First-principles data

The (C_Al + Oᵢ) complex in α-Al₂O₃ (charge +1, C1 symmetry, atom: the defect's O, with 1 C and 1 O as neighbours) was studied in r2SCAN, where its bond angle C-O-O equals 112 degrees.